Computed values

r2SCAN+rVV10 with HSE06 band edges run on orthorhombic CuTe(001)/cubic CaO(100) stack (remark: this method failed a lab check: a barrier's change between two metals on one substrate) finished: electron injection barrier = 4.42 eV, hole injection barrier = 0.892 eV
r2SCAN+rVV10 with HSE06 band edges run on Fd-3m YIr2(110) on Pnma Sb2S3(101), fit 2 (remark: this method failed a lab check: a barrier's change between two metals on one substrate) finished: electron injection barrier = 0.670 eV, hole injection barrier = 1.11 eV